## AlPb2NbO6 (space group Amm2), Amm2 order with 67% unlike pairs
SevenNet-0+D3(BJ) (machine-learned potential) results
frequency of the highest optical mode at Γ in the computed cell: 848.8 cm⁻¹
energy relative to the Pmm2 ordering: 19.55 meV atom⁻¹

## BaCaHf2O6 (space group P4mm), P4mm order with 67% unlike pairs
MACE-MPA-0 (machine-learned potential) results
frequency of the highest optical mode at Γ in the computed cell: 793.6 cm⁻¹
energy relative to the I4mm ordering: -3.146 meV atom⁻¹

## MoWS3O (space group Imm2, no. 44)
CHGNet 0.3.0 (machine-learned potential) results
remark: doubtful
frequency of the highest optical mode at Γ in the computed cell: 527.8 cm⁻¹

## O3-type CoNaO2
MACE-MPA-0 (machine-learned potential) results
frequency of the highest optical mode at Γ in the computed cell: 430.5 cm⁻¹

## LiAgO (space group Cmme, no. 67)
DFT-PBEsol results
frequency of the highest optical mode at Γ in the computed cell: 762.8 cm⁻¹

## AlSc2YN4 (space group C2, no. 5)
PET-OMat-S (machine-learned potential) results
frequency of the highest optical mode at Γ in the computed cell: 665.5 cm⁻¹
energy relative to the Pmm2 ordering: -35.84 meV atom⁻¹

## SnS (space group Imm2, no. 44), (010) in-plane biaxial strain of -1.2%
optB88-vdW results
frequency of the highest optical mode at Γ in the computed cell: 101.7 cm⁻¹
strain energy: 3.454 meV atom⁻¹
mean in-plane stress (negative in compression): -1.829 GPa

## Pt
EAM (force field) results
frequency of the highest optical mode at Γ in the computed cell: 156.9 cm⁻¹

## theta-Al2O3 (space group C2/m)
DFT (r2SCAN) results
frequency of the highest optical mode at Γ in the computed cell: 843.4 cm⁻¹

## CdO, isolated sheet
DFT-PBE results
frequency of the highest optical mode at Γ in the computed cell: 422.0 cm⁻¹

## Ag2NaPS4 (space group P-42c, no. 112)
PBE+D4 results
remark: doubtful
frequency of the highest optical mode at Γ in the computed cell: 533.6 cm⁻¹

## NaBTe2 (space group Amm2, no. 38)
MACE-MPA-0 (machine-learned potential) results
remark: doubtful: it relaxed to a cell whose proportions differ from the given one's by over 8%
frequency of the highest optical mode at Γ in the computed cell: 644.5 cm⁻¹

## NaNbO3 (space group R3c)
DFT-PBEsol results
frequency of the highest optical mode at Γ in the computed cell: 904.5 cm⁻¹

## Sc2O3 (space group C2/m, no. 12), in the In2O3 lattice
DFT (r2SCAN) results
frequency of the highest optical mode at Γ in the computed cell: 616.0 cm⁻¹

## NbI4 (space group P4/mcc, no. 124)
MACE-MPA-0 (machine-learned potential) results
remark: doubtful: it relaxed to a cell whose proportions differ from the given one's by over 8%
frequency of the highest optical mode at Γ in the computed cell: 167.3 cm⁻¹

## In4PAs2Sb (space group Amm2)
GFN1-xTB (tight binding) results
frequency of the highest optical mode at Γ in the computed cell: 324.8 cm⁻¹
energy relative to the Pmm2 ordering: 5.946 meV atom⁻¹

## V6PN2 (space group P-31m, no. 162), ordered P-31m structure with 33% unlike-atom pairs
PET-OMat-S (machine-learned potential) results
frequency of the highest optical mode at Γ in the computed cell: 628.5 cm⁻¹
energy relative to the P312 ordering: -5.218 meV atom⁻¹

## Nb2TiN3 (space group C2/c, no. 15)
PET-MAD-S 1.6 (machine-learned potential) results
frequency of the highest optical mode at Γ in the computed cell: 572.5 cm⁻¹
energy relative to the C2/m ordering: 8.142 meV atom⁻¹

## rhombohedral Sb (space group R-3m)
DFT-PBE results
frequency of the highest optical mode at Γ in the computed cell: 146.5 cm⁻¹

## CdCl2 (space group R-3m)
r²SCAN+rVV10 results
frequency of the highest optical mode at Γ in the computed cell: 239.7 cm⁻¹

## TiBrCl (space group Imma, no. 74)
PET-OMat-S (machine-learned potential) results
frequency of the highest optical mode at Γ in the computed cell: 219.5 cm⁻¹
energy relative to the P4/nmm ordering: -1.096 meV atom⁻¹

## GeScInTe4 (space group Cccm)
PET-MAD-S 1.6 (machine-learned potential) results
frequency of the highest optical mode at Γ in the computed cell: 230.7 cm⁻¹
energy relative to the I-4m2 ordering: -3.396 meV atom⁻¹

## cubic perovskite NiTlF3
DFT (r2SCAN) results
frequency of the highest optical mode at Γ in the computed cell: 472.9 cm⁻¹
largest local spin magnetic moment μ_spin: 1.721 μB

## Pb5S2Se2Te (space group Amm2, no. 38)
PET-OMAD-S (machine-learned potential) results
frequency of the highest optical mode at Γ in the computed cell: 201.6 cm⁻¹
total energy with respect to the I4mm configuration with 60% unlike-atom pairs: -0.182 meV atom⁻¹